Relaxed structures from a DFT study of Fe in place of Hf at the 180° domain wall on (010) in polar orthorhombic (Pca21) Hf0.5Zr0.5O2

They can include metastable forms and reference structures, such as a clean host or a free molecule. Learned potentials proposed many of the starting structures, and made any amorphous part.

The defect with the wall at one place (FeHf27O112Zr28, charge -1, net moment 5 μB), relaxed in r2SCAN+rVV10:
168
Lattice="5.0629 5.2509 0 -5.0629 5.2509 0 0.001 0.0001 35.2089" pbc="T T T"
O -1.216 1.373 0.219
O -3.764 6.504 0.222
O 1.299 6.504 0.222
O -1.216 6.624 0.219
Hf 0.079 2.803 1.152
Zr -2.454 5.075 1.158
Zr 2.609 5.075 1.158
Hf 0.079 8.054 1.152
O -3.107 3.272 2.111
O 1.955 3.272 2.111
O -0.566 4.555 2.139
O -0.566 9.806 2.139
O -0.551 1.928 2.876
O -3.094 5.903 2.9
O 1.969 5.903 2.9
O -0.551 7.179 2.876
Hf 0.109 0.17 3.861
Hf 0.11 5.421 3.861
Zr -2.421 7.708 3.855
Zr 2.641 7.708 3.855
O -1.143 3.853 4.824
O -3.69 4.022 4.822
O 1.373 4.022 4.822
O -1.143 9.104 4.824
O -1.149 1.226 5.224
O -1.149 6.477 5.224
O -3.696 6.649 5.227
O 1.367 6.649 5.227
Hf 0.109 2.794 6.203
Zr -2.422 5.086 6.211
Zr 2.641 5.086 6.211
Hf 0.109 8.046 6.203
O -3.117 3.294 7.171
O 1.946 3.293 7.171
O -0.574 4.539 7.197
O -0.574 9.79 7.197
O -0.578 1.909 7.888
O -3.12 5.924 7.914
O 1.943 5.924 7.914
O -0.578 7.16 7.888
Hf 0.112 0.168 8.91
Hf 0.112 5.419 8.909
Zr -2.419 7.716 8.905
Zr 2.645 7.716 8.905
O -1.133 3.847 9.867
O -3.679 4.034 9.866
O 1.384 4.034 9.864
O -1.133 9.097 9.867
O -1.147 1.224 10.257
O -1.147 6.476 10.258
O -3.694 6.657 10.259
O 1.369 6.657 10.258
Hf 0.116 2.798 11.258
Zr -2.414 5.09 11.267
Zr 2.645 5.089 11.264
Hf 0.115 8.046 11.257
O -3.115 3.297 12.212
O 1.95 3.295 12.213
O -0.568 4.546 12.238
O -0.576 9.79 12.241
O -0.588 1.906 12.922
O -0.584 7.161 12.93
O -3.128 5.934 12.951
O 1.934 5.931 12.95
Hf 0.107 0.172 13.956
Hf 0.111 5.42 13.971
Zr -2.419 7.722 13.961
Zr 2.634 7.716 13.959
O -1.133 3.846 14.897
O -3.685 4.037 14.896
O 1.391 4.038 14.906
O -1.128 9.102 14.924
O -1.155 1.225 15.292
O -1.157 6.48 15.303
O -3.704 6.656 15.296
O 1.359 6.656 15.302
Hf 0.104 2.788 16.303
Zr -2.429 5.087 16.306
Zr 2.664 5.088 16.331
Hf 0.116 8.064 16.325
O -3.091 3.271 17.219
O 1.941 3.29 17.241
O -0.581 4.54 17.263
O -0.563 9.803 17.318
O -0.594 1.904 17.967
O -3.119 5.911 17.995
O 1.887 5.919 17.989
O -0.605 7.16 17.975
Fe 0.155 0.216 18.893
Hf 0.062 5.42 18.98
Zr -2.469 7.702 18.988
Zr 2.622 7.684 18.973
O -1.204 3.861 19.921
O -3.776 4.02 19.892
O 1.308 4.011 19.921
O -1.241 9.042 19.991
O -1.168 1.235 20.334
O -1.179 6.459 20.343
O 1.337 6.627 20.34
O -3.716 6.643 20.353
Hf 0.065 2.78 21.27
Zr -2.502 5.072 21.255
Zr 2.644 5.074 21.256
Hf 0.071 8.058 21.258
O -3.121 3.273 22.237
O 1.924 3.277 22.262
O -0.596 4.541 22.273
O -0.57 9.799 22.294
O -0.576 1.93 23.028
O -3.119 5.888 23.05
O 1.955 5.888 23.043
O -0.575 7.184 23.019
Hf 0.074 0.176 23.985
Hf 0.073 5.42 23.953
Zr -2.459 7.696 23.957
Zr 2.601 7.691 23.959
O 1.302 3.881 24.937
O -1.213 3.987 24.936
O 1.303 9.13 24.932
O -1.214 9.241 24.942
O -1.185 1.249 25.387
O -1.181 6.493 25.38
O -3.729 6.625 25.383
O 1.333 6.624 25.377
Hf 0.036 2.801 26.289
Zr -2.49 5.072 26.291
Zr 2.565 5.073 26.293
Hf 0.035 8.046 26.287
O -1.837 3.272 27.271
O -4.379 4.548 27.295
O 0.683 4.549 27.3
O -1.838 8.521 27.27
O 0.661 1.931 28.04
O 0.663 7.181 28.038
O -1.856 5.893 28.063
O 3.205 5.892 28.065
Hf 0.01 0.168 28.995
Hf 0.01 5.421 28.999
Zr -2.522 7.7 28.989
Zr 2.543 7.7 28.989
O 1.276 3.856 29.978
O -1.241 4.01 29.975
O 3.822 4.009 29.975
O 1.276 9.107 29.977
O -1.251 1.387 30.393
O -3.799 6.478 30.39
O 1.264 6.479 30.391
O -1.252 6.638 30.393
Hf 0.014 2.793 31.334
Zr -2.518 5.078 31.34
Zr 2.546 5.078 31.34
Hf 0.014 8.044 31.334
O -1.848 3.275 32.304
O 0.67 4.55 32.329
O -1.848 8.526 32.304
O 0.67 9.801 32.329
O 0.679 1.931 33.07
O -1.843 5.893 33.098
O 3.22 5.893 33.098
O 0.679 7.183 33.07
Hf 0.036 0.177 34.043
Hf 0.036 5.428 34.043
Zr -2.493 7.698 34.037
Zr 2.569 7.698 34.037
O -1.185 3.88 34.985
O -3.733 3.997 34.987
O 1.33 3.997 34.987
O -1.185 9.131 34.985
